Simulation summary

[r²SCAN] Ag₂MgSiS₄ in I4̄ (remark: signs depend on the cell's orientation): electro-optic tensor element r41 = -1.74 pm/V, electro-optic tensor element r63 = -1.64 pm/V, electro-optic tensor element r51 = 0.19 pm/V, electro-optic tensor element r13 = 0.15 pm/V
[PBEsol with spin–orbit coupling] WNiP in P6̄2m: plasma energy ħω_p = 2.6 eV, root-mean-square Fermi velocity = 0.18 ×10⁶ m/s, ħω_ln = 20 meV, root-mean-square phonon energy ħω_2 weighted by electron–phonon coupling = 26 meV, Eliashberg function moment 2∫ω α²F(ω) dω = 540 meV², median phonon energy weighted by α²F(ω)/ω = 18 meV